According to r2SCAN, a Zn atom (bonded to 4 O; 3.92 Å from the defect) at an O vacancy (charge +2; the missing O was bonded to 1 Ga and 3 Zn; nearest metals Ga at 2.1 Å, Zn at 2.2 Å, Zn at 2.3 Å, Zn at 2.4 Å and Zn at 3.7 Å) in amorphous oxide of Ga and Zn in the atomic ratio 1:1 (remark: such values missed their lab check; a learned potential made the glass) has a quadrupole coupling C_Q of ⁶⁷Zn of -10.3 MHz and a field-gradient asymmetry η of 0.44.

According to HSE06 on r2SCAN geometries, a Zn atom (neighbours O at 1.86, 1.95 and 2.05 Å; H at 1.67 Å; nearest metal Zn at 2.72 Å; 1.67 Å from the defect) at interstitial H (charge -1; as H on metal; nearest metals Zn at 1.7 Å, Ga at 1.9 Å, Zn at 2.1 Å, Ga at 2.4 Å and Zn at 2.9 Å) in a-InGaZnO (In:Ga:Zn = 1:3:6) (remark: such values missed their lab check; a learned potential made the glass; usually not the lowest form at this charge) has a quadrupole coupling C_Q of ⁶⁷Zn of -25.4 MHz and a field-gradient asymmetry η of 0.23.